Calculated properties

Task: estimate the PBEsol ΔSCF on r2SCAN+rVV10 geometries result for a surface Hf atom (bonded to 6 O, and to O of the adsorbate; 1.6 Å below the adsorbate-free surface's top heavy atom; one of 2 alike) beside the adsorbed product of the step O-Ti(OiPr)3* + H2O → O-Ti(OH)(OiPr)2* + iPrOH (earlier: Ti(OiPr)4 binds at O-H and loses OiPr as iPrOH) on hydroxylated (1̄11) surface of monoclinic HfO₂ with 2.3 terminal and 2.3 bridging OH groups per nm² (areal coverage of 0.76 per square nanometer) (remark: its lab check passed, but had no case like this; the product may have lower forms; less sure for a transition metal in a compound).
Answer: core-level Hf 4f7/2 binding-energy shift (relative to the substrate's own line) 0.12 eV